DFT results

Zn2SnO4 (P4122), interstitial Ag; r2SCAN; distance from the Ag atom to its nearest neighbour, O (charge +2): 2.06 Å; distance from the Ag atom to its nearest neighbour, O (charge +1): 2.10 Å
orthorhombic PZO, Ag substitutional on Zr; HSE06; distance from the Ag atom to its nearest neighbour, O (charge -2): 2.14 Å; displacement of the Ag atom from the lattice site (charge -2): 0.07 Å; distance from the Ag atom to its nearest neighbour, O (charge -3): 2.20 Å; displacement of the Ag atom from the lattice site (charge -3): 0.64 Å